DFT results

Task: estimate the DFT-LDA result for the (11-20) surface of NaLi5P2 in P3m1 (8.6 Å film).
Answer: ionization potential 3.72 eV

Q: What does GGA-PBE give for SnHfSi₂O₈ in P-1?
A: The volume is 10.2 Å³/atom.